r²SCAN+rVV10//rev-vdW-DF2 run on reaction Zr(CH3)2Cp2(g) + 2 SiH3N(CH3)2(g) → ZrSi2(s) + 2 CH3NCH2(g) + 6 C2H4(g) (remark: this method missed its lab check, putting depositions too far uphill) finished: electronic reaction energy = 4.41 eV, reaction free energy with each gas at 1 bar (200 °C) = 0.79 eV, reaction free energy with each gas at 1 bar (300 °C) = 0.03 eV, reaction free energy with each gas at 1 bar (400 °C) = -0.72 eV
B3LYP-D4/C-PCM run on intermediate minimum along the reaction coordinate for Si–O scission by HF in the water-solvated SiO2 model cluster Si(OH)F2-OSiH3, 4 further explicit waters, etchant at 1 mol/L, associative path; at this point: adduct finished: Si-O distance (bond to the leaving group) = 1.670 Å
r²SCAN ΔSCF on HSE06 geometries run on amorphous Al2O3 on amorphous InGaZnO4, In atom (bonded to 5 O at 2.04 to 2.32 Å; 3.2 Å from the defect's centre; 0.9 Å into the amorphous InGaZnO4 from the interface) at an O vacancy with added N (charge +4; spin moment 1 μB; 3.4 Å into the amorphous InGaZnO4 from the interface) in a stack (remark: atoms' shifts narrowly missed their lab check; one small model of the interface; the mean of any spin-split line; includes a wider rearrangement of the stack; an unsure alignment; atoms move off their sites; the defect has rebonded away from its first site) finished: core-level In 3d binding-energy shift (relative to the same atom without the defect) = 0.56 eV
r²SCAN+rVV10 run on fluorinated (-111) surface of monoclinic HfO2 with 18.3 F atoms per nm², C atom (bonded to O and Co; C-O 1.14 Å, C-Co 1.80 Å; one of 5 alike) of intact adsorbed dicobalt hexacarbonyl tert-butylacetylene, coverage = 0.76/nm2 (remark: the surface is metastable, as it has a lower form; a bond of the surface opens) finished: height above the adsorbate-free surface's top heavy atom = 1.8 Å
LAK on r²SCAN geometries run on amorphous In-Ga-Zn-O (In:Ga:Zn = 1:1:2), O atom (bonded to 1 In, 1 Ga and 1 Zn; 3.25 Å from the defect) at an O vacancy holding two H (charge +2; as one H on metal and a hydroxyl; the missing O was bonded to 1 In, 1 Ga and 2 Zn; nearest metals Zn at 2.0 Å, Zn at 2.0 Å, In at 2.2 Å, Ga at 2.4 Å and Zn at 3.4 Å) (remark: such values missed their lab check; a learned potential made the glass) finished: quadrupole coupling C_Q of ¹⁷O = 4.07 MHz
r²SCAN molecular dynamics run on β-Si3N4(0001) with 6.0 Si-H per nm² alongside 6.0 NH per nm², recoil ejection of SiH from the surface, single-trajectory MD, 19.9 eV recoil of the whole SiH group along the outward surface normal, 3 Si-N bonds to the surface, Si 1.16 Å below the highest atom, 1.50 nm² cell, 0 K, departing fragment including ligands taken along by the kicked atoms and excluding any that broke off (remark: may be off, as the trajectory didn't conserve energy well) finished: kinetic energy of the departing fragment along the normal (at 225.44 fs) = 0.11 eV, kinetic energy of the departing fragment along the normal (at 270.78 fs) = 0.23 eV, kinetic energy of the departing fragment along the normal (at 409.26 fs) = 0.03 eV
HSE run on interstitial O near the amorphous Al2O3/β-Ga2O3(-201) interface, 3.1 Å deep in the a-Al2O3 layer measured from interface 1, with bonds to 2 Al and 1 O when charged +2, and to 3 Al when charged -2 (remark: one site in one model) finished: net spin moment (charge state 0) = 0.00 μB, length of the O atom's shortest bond, to O (charge state 0) = 1.452 Å, intrinsic atomic orbital (IAO) charge of the O atom (charge state 0) = -0.46 e
r²SCAN ΔSCF on r²SCAN+rVV10 geometries run on bare Cu(111), surface Cu atom (bonded to 9 Cu, and to Bi of the adsorbate; level with the adsorbate-free surface's top heavy atom; one of 3 alike) beside reacted BiCl3 (split into Bi (on Cu) and 3 × Cl (on Cu)), coverage 1.14 per nm² (remark: its lab check passed, but had no case like this; other products may be lower) finished: core-level Cu 2p3/2 binding energy (from the Fermi level, calibrated to one measured line) = 932.84 eV, core-level Cu 2p3/2 binding-energy shift (relative to the substrate's own line) = 0.04 eV, initial-state part of the Cu 2p3/2 shift (relative to the substrate's own line) = 0.06 eV, final-state (screening) part of the Cu 2p3/2 shift (relative to the substrate's own line) = -0.02 eV